Simulation summary

1. cubic BeRb2SiO4 [F-43m]: r²SCAN mass density 4.20 g cm⁻³, energy above the lowest-energy combination of other phases -11 meV per atom, atomization energy per atom 5.29 eV atom⁻¹
2. hexagonal barium copper phosphide BaCuP [P6_3/mmc]: r2SCAN+rVV10 mass density 5.59 g cm⁻³, atomization energy per atom 4.20 eV atom⁻¹, DOS at E_F 0.09 per eV per atom